First-principles data

Compound, Case, Theory, Remark, Result
surface vacancy on hcp Ru(10-12), "bulk-truncated surface, most stable termination", RPBE + transition-state theory with r2SCAN vibrations, the same calculation in r2SCAN missed its lab check on pure metals' adatoms, log10 of the defect's own diffusion coefficient in cm²/s at 300 °C (across [010]) -18.6; log10 of the surface mass-transport diffusivity δD in cm³/s at 100 °C (across [010]) -46.2; log10 of the surface mass-transport diffusivity δD in cm³/s at 300 °C (across [010]) -32.9; log10 of the surface mass-transport diffusivity δD in cm³/s at 400 °C (across [010]) -29.2
N_O in a-In2O3, "on a fourfold-coordinated O site with In neighbors at 2.09, 2.14, 2.21 and 2.27 Å in the defect-free host", HSE06 (relaxed in HSE06), "a learned potential made the glass; not checked against measurements, and a related check on crystals missed; one site in one model", transition level below conduction band (+1/0) -0.04 eV; transition level below conduction band (0/-1) 0.74 eV; transition level above valence band (+1/-1) 1.79 eV; transition level above valence band (+1/0) 2.19 eV; transition level above valence band (0/-1) 1.40 eV
substitutional O on the N site at the 180° domain wall lying in the (10-10) plane of wurtzite AlN, "IDB* (zigzag), biaxial (0001) strain of +4%, defect charge state +1, areal density on the wall 1/(94 Å²), wall motion with no bowing or kinks allowed", LDA on r2SCAN+rVV10 geometries, "not checked against measurements; uncorrected for its images' field, which can attract the wall", barrier for the wall to step through the defect (easier direction) 1.680 eV; barrier for the wall to step through the defect (harder direction) 1.817 eV; highest overall climb for the wall to pass the defect (easier direction) 1.915 eV; highest overall climb for the wall to pass the defect (harder direction) 1.921 eV
gas-phase dissociation (SiMe2O)3 → C6H17O3Si3 (SMILES [CH2][Si]1(C)O[Si](C)(C)O[Si](C)(C)O1) + H, parent molecule: hexamethylcyclotrisiloxane, r2SCAN-D4//ωB97X-D3(BJ), not checked against measurements, bond dissociation energy at 0 K 4.14 eV
α-cristobalite SiO2(101) with a single-silanol surface concentration of 4.9 × 10¹⁴ cm⁻², "reaction O-SiH2(NEt2)* + NH2 → O-SiH(NEt2)* + NH3 (hydrogen abstraction by a radical; following O-H* + SiH2(NEt2)2 → O-SiH2(NEt2)* + HNEt2; the grafted Si is bonded to one O of the surface), cell area 1.63 nm²", transition-state theory on HSE06-D3(BJ)//r2SCAN+rVV10 with a ωB97M-V cluster correction, not checked against measurements; depends by tenths of an eV on whether the radical is hydrogen-bonded; depends on whether the radical takes a hydrogen bond, "log10 of the rate constant of crossing the barrier in s⁻¹ (from the adsorbed state, 300 °C) 10.0; log10 of the rate constant of crossing the barrier in s⁻¹ (from the adsorbed state, 400 °C) 10.3"
a-InGaZnO4 (cooling rate 270 K/ps), "In atom (bonded to 5 O; to 6 O without the defect; 2.22 Å from the defect) at an O vacancy (charge +2; the missing O was bonded to 1 In, 1 Ga and 2 Zn; nearest metals In at 2.2 Å, Ga at 2.4 Å, Zn at 2.4 Å, Zn at 2.5 Å and In at 3.6 Å)", DFT-r2SCAN, "not checked against measurements; a learned potential made the glass; without the cell's charged background, about 0.2 eV higher per unit of positive charge; with the core hole its sign may differ", initial-state In 1s binding-energy shift (relative to its element's mean in the defect-free film) 0.08 eV; initial-state In 1s binding-energy shift (relative to the same atom without the defect) 0.21 eV
clean p(2×2) Ge(100) with tilted (buckled) surface dimers and adsorbed WCl5, "molecular adsorption, coverage 0.78 nm⁻²", rev-vdW-DF2//r2SCAN+rVV10, "the same calculation in r2SCAN+rVV10 missed its lab check; the gap nearly closes, so it's sensitive to the cell and method", adsorption energy (negative if bound) -1.95 eV
gaseous BMe2(hfac), hfac: hexafluoroacetylacetonato, PBE0-D3(BJ), -, B-C distance (centre to ligand) 1.588 Å; B-O distance (centre to ligand) 1.575 Å; intrinsic atomic orbital charge on the central B 0.42 e; Bader charge on the central B 2.11 e
clean Al0.5Ga0.5As(110), "reaction Ga(CH3)3(g) → Ga(CH3)2* + CH3* (dissociative adsorption; Ga(CH3)2 goes to the As atom and CH3 to the Ga atom) at two bonded surface atoms (bare Ga and bare As), 1.36 nm² cell", r2SCAN+rVV10, not checked against measurements; one random arrangement of the alloy, reaction energy (from the separated reactants to the product) -1.40 eV
amorphous Al2O3 on amorphous SiO2, Al atom (bonded to 3 O at 1.73 to 1.87 Å and 1 Al at 2.58 Å; 1.2 Å from the defect's centre; 3.8 Å into the amorphous Al2O3 from the interface) at an O vacancy (charge 0; 4.4 Å into the amorphous Al2O3 from the interface) in a stack, DFT-HSE06, one small model of the interface; includes a wider rearrangement of the stack; atoms move off their sites, intrinsic-atomic-orbital (IAO) charge of Al (ground state) 0.86 e
Cl_Ni substitutional defect at the NiAl(110)/Ru(0001) coincidence-lattice interface, "substituting on the most compressed Ni site, one solute atom per 0.93 nm², matched at 8:15 surface cells, rotated by 30°, Ru strained by -0.2% and -2.2%", DFT-r2SCAN, "not checked against measurements; an idealized interface, with no sites tried inside the Ru", segregation energy from a substitutional site in bulk NiAl (negative if bound) -0.29 eV
Ru substituting for Si at the (110) twin boundary in MnP-type NiSi, 2.94 solute atoms per nm², DFT-r2SCAN, -, "shortest Ru-Si distance 2.31 Å; shortest Ru-Ni distance 2.55 Å; Bader charge of the Ru solute -0.49 e; expansion normal to the boundary, relative to the clean one 0.02 Å"